DFT results

compound & symmetry & functional & remark & magnetic moment [μB per atom] \\
\hline
ordered In$_{0.25}$Al$_{0.75}$P & P6$_{3}$mc, No. 186 & DFT-r2SCAN & - & 0.00 \\
Co$_{2}$La$_{2}$CaSi$_{3}$O$_{12}$ & I4$_{1}$/acd, No. 142 & r²SCAN+U & the magnetic order is undecided & 0.00 \\
Ce$_{6}$RuTe$_{2}$ & P$\bar{6}$2m & r²SCAN+rVV10 & the magnetic order is undecided & 0.00 \\
SiTe (silicon monotelluride) & P2$_{1}$/c, No. 14 & r²SCAN+rVV10 & - & 0.00 \\
GaBiO$_{4}$ & P2/c, No. 13 & DFT-r2SCAN & - & 0.00 \\
Ca$_{10}$NiCr$_{9}$O$_{40}$ & F222, No. 22 & r²SCAN+U & - & 0.00 \\
SnHfS$_{3}$ & Pnma, No. 62 & r²SCAN+rVV10 & - & 0.00 \\
Al$_{4}$Ga$_{9}$Cs$_{3}$As$_{10}$ & Pm$\bar{3}$, No. 200 & r²SCAN+rVV10 & - & 0.00 \\
BaTi15C12O6 & P-31m & DFT-r2SCAN & - & 0.00 \\
Nd3YSe6 & R3 & DFT-r2SCAN & 4f moments left out & 0.00 \\
Ba3Sr2Sc4NbO13 & P4/mmm & DFT-r2SCAN & the magnetic order is undecided & 0.01 \\
Ge (germanium) & P6$_{1}$22, No. 178 & r²SCAN+rVV10 & - & 0.00 \\